PBE+U predicts that CoZrNb<sub>2</sub>O<sub>8</sub> in P2 has a cell volume per atom of 12.1 Å³ per atom.